Computed values

Calculations on monoclinic Cu4In3AlO8 [P2/m] with MACE-MPA-0 (machine-learned potential) yield an average volume per atom of 13 A^3/atom. Calculations on tetragonal Bi2O2Se [I4/mmm] (-0.8% [001] uniaxial strain) with DFT-PBEsol yield an E_strain of 0.474 meV per atom and a uniaxial tensile stress (negative in compression) of -0.866 GPa.